Simulation summary

wurtzite ZnS (No. 186), +3% biaxial strain in the (11-20) plane, other dimensions held by CHGNet 0.3.0 (machine-learned potential) => lowest ω_opt(Γ) (< 0 if imaginary) 87.21 cm^-1
Mo₂PtS₆ (No. 12), at 6 GPa by optB88-vdW => mean density of states in a window of roughly ±0.2 eV centred on EF 0.301 states/eV per atom
AgSb2Br12 (P-1) by rVV10 => mean density of states in a window of roughly ±0.4 eV centred on EF 0.645 states/eV per atom
Fe₈Sn (No. 139) by PET-OMat-S (machine-learned potential) => formation energy 0.13 eV per atom